First-principles data

| crystal | space group | system | theory | remark | result |
|---|---|---|---|---|---|
| amorphous In-Ga oxide (In:Ga = 1:2) | - | O atom (bonded to 3 In and 1 Ga at 1.83 to 2.29 Å), defect-free, quenched sample 2 | HSE06 on r2SCAN geometries | such values missed their lab check; a learned potential made the glass | ¹⁷O QCC (C_Q) -2.47 MHz |
| ZnSe | F-43m | perfect 60° dislocation, Burgers vector 1/2⟨110⟩, line along ⟨110⟩, glide plane (111), lowest core structure found, dipole array with cores 19 Å apart | r2SCAN meta-GGA | not checked against measurements; the cell has little or no gap, so it may not be converged; a split core, whose energy depends on the cell; depends a little on where the elastic correction puts the line | E$_{core}$ (r$_{c}$ = b, mean of Se and Zn cores) 0.318 eV/Å |
| e + MgFCl → F + MgCl+ + 2e (dissociative ionization, gas phase) | - | - | B2GP-PLYP-D3(BJ)//ωB97X-D3(BJ) | not checked against measurements | minimum energy thermochemically required for the reaction at 0 K 13.67 eV |
| SiF4 adsorbed on bare monoclinic HfO2(-111) | - | coverage 0.76 per nm², reacted: split into SiF3 (on Hf and O) and F (on Hf), 1 Si-F bond opened | HSE06-D3//r2SCAN+rVV10 | not checked against measurements; other products may be lower | reactive adsorption energy from the gas (negative if exothermic) -2.27 eV |